Compound  System  Theory  Remark  Anharmonic frequency (Morse estimate) [1/cm]
β-Si3N4(0001) with 6.0 NH2 and 6.0 NH per nm²  band of the antisymmetric N-H stretch of hydrogen-bonded NH2 bonded to Si (the lower in wavenumber of 2 such; 3 modes per cell) at the reacting site after the step N-MoF5* + NH3 → N-MoF4(NH2)* + HF (earlier: MoF6 binds at N-H and loses F as HF; one surface proton had also moved), 1.5 nm² cell  r²SCAN+rVV10  such values missed their lab check in r2SCAN+rVV10; the product may have lower forms; rough for a hydrogen-bonded group  3409